First-principles data

HSE06 on r2SCAN geometries predicts that an O atom (bonded to 1 In and 2 Zn; 3.88 Å from the defect) at an O vacancy holding one H (charge +1; as H on metal; the missing O was bonded to 2 In and 2 Zn; nearest metals In at 2.2 Å, Zn at 2.3 Å, Zn at 3.2 Å, In at 3.3 Å and Ga at 3.5 Å) in reduced-density amorphous InGaZnO₄ (ρ = 5.24 g cm⁻³) (remark: such values missed their lab check; a learned potential made the glass; includes a lasting rearrangement of the glass) has an oxygen-17 quadrupolar coupling C_Q of 4.43 MHz.

LAK on r2SCAN geometries predicts that an O atom (bonded to 2 Ga; to 1 In and 2 Ga without the defect; 2.71 Å from the defect) at an O vacancy holding one H (charge -1; as H on metal; the missing O was bonded to 1 In, 1 Ga and 2 Zn; nearest metals Zn at 2.0 Å, Ga at 2.0 Å, In at 2.1 Å, Zn at 2.3 Å and Zn at 3.4 Å) in amorphous 1:1:2 indium-gallium-zinc oxide (remark: such values missed their lab check; a learned potential made the glass; it may ionize in a larger cell; metals trap two of the electrons, and in HSE06 such forms are almost never as stable as charge +1) has an oxygen-17 quadrupolar coupling C_Q of -4.41 MHz.

LAK on r2SCAN geometries predicts that an O atom (bonded to 2 In and 1 Ga; 2.77 Å from the defect) at an O vacancy holding one H (charge -1; as H on metal; the missing O was bonded to 3 In; nearest metals In at 1.5 Å, In at 2.2 Å, Ga at 2.5 Å, In at 2.7 Å and In at 3.5 Å) in amorphous 3:1:2 indium-gallium-zinc oxide (remark: such values missed their lab check; a learned potential made the glass; it may ionize in a larger cell; metals trap two of the electrons, and in HSE06 such forms are almost never as stable as charge +1; includes a lasting rearrangement of the glass) has an oxygen-17 quadrupolar coupling C_Q of 4.55 MHz.

HSE06 on r2SCAN geometries predicts that an O atom (bonded to 4 In at 2.17 to 2.31 Å) in a-In-Ga-O (cation ratio In:Ga = 3:1) (non-defective cell, melt-quench realization 2) (remark: such values missed their lab check; a learned potential made the glass; the sign means little, as η is near 1) has an oxygen-17 quadrupolar coupling C_Q of 2.49 MHz.

LAK on r2SCAN geometries predicts that an O atom (bonded to 2 In and 2 Zn; to 3 In and 1 Zn without the defect; 3.66 Å from the defect) at an O vacancy (charge 0; the missing O was bonded to 4 In; nearest metals In at 1.9 Å, In at 2.0 Å, In at 2.6 Å, In at 2.6 Å and In at 3.6 Å) in amorphous 3:1:1 indium-gallium-zinc oxide (remark: such values missed their lab check; a learned potential made the glass) has an oxygen-17 quadrupolar coupling C_Q of -2.21 MHz.

r2SCAN with semicore states gives an O atom (bonded to 4 In at 2.20 to 2.40 Å) in amorphous 4:2:3 indium-gallium-zinc oxide (non-defective cell, melt-quench realization 3) (remark: such values missed their lab check; a learned potential made the glass) an oxygen-17 quadrupolar coupling C_Q of -2.49 MHz.

HSE06 on r2SCAN geometries predicts that an O atom (bonded to 4 Zn; 2.99 Å from the defect) at interstitial H (charge -1; as a hydroxyl; nearest metals Zn at 2.4 Å, In at 2.5 Å, Zn at 2.6 Å, In at 2.6 Å and Zn at 2.8 Å) in a-In-Zn-O (cation ratio In:Zn = 1:3) (remark: such values missed their lab check; a learned potential made the glass; metals trap two of the electrons, and in HSE06 such forms are almost never as stable as charge +1; includes a lasting rearrangement of the glass) has an oxygen-17 quadrupolar coupling C_Q of 2.52 MHz.

HSE06 on r2SCAN geometries gives an O atom (bonded to 2 In and 1 Zn at 1.89 to 2.11 Å) in a-In-Zn-O (cation ratio In:Zn = 1:2) (non-defective cell, melt-quench realization 1) (remark: such values missed their lab check; a learned potential made the glass) an oxygen-17 quadrupolar coupling C_Q of 5.10 MHz.